Simulation summary

| formula | space group | system | theory | remark | result |
|---|---|---|---|---|---|
| Sc3In2Al3N8 | P3m1 | neutral N vacancy (next to 3 Al and 1 In), 48-atom cell | r²SCAN+rVV10 | - | M_tot per cell 0.977 μ_B; maximum local spin moment 0.049 μ_B |
| rhombohedral Cs₃CuRb₂Sb₂ | #166 | (101̄0) facet, 9.0-Å-thick slab | r2SCAN | doubtful: the cells may differ in a second way, such as a distortion that only some of them made, so their differences needn't come from the stated change | surface energy per unit area 0.32 J/m² |
| orthorhombic CuGd₂RbS₄ | #63 | Bi atom occupying a S lattice site (next to 2 Cu), substitution level 1/16 | r2SCAN | doubtful | M_tot per cell 56.33 μ_B; maximum local spin moment 6.994 μ_B |
| rhombohedral AlNb₂Ta₃ | #166 | - | PET-MAD-S 1.6 (machine-learned potential) | - | mean atomic volume 18.2 Å3/atom |
| tetragonal Al₈FeLa₄Ni₄Ru₃ | #121 | - | PBEsol | - | density 6.389 g/cc; nearest-neighbor distance averaged over all atoms 2.565 Å; lattice parameter along the a axis 6.116 Å; lattice parameter c 18.97 Å; mean bond length at the Ru site for 4-fold coordination 2.475 Å; mean bond length at the Fe site for 4-fold coordination 2.438 Å |
| trigonal SSb₂Y₃ | #164 | - | HSE12s | - | calculated Eg 0.00 eV |
| orthorhombic BaCaMnTe₃ | #63 | Sb atom occupying a Te lattice site (6-fold site), substitution level 1/18 | PBEsol | not the ground state | M_tot per cell 29 μ_B; maximum local spin moment 4.181 μ_B |
| AgGe2As3 | Cc | - | r2SCAN | - | mean atomic volume 23.9 Å3/atom |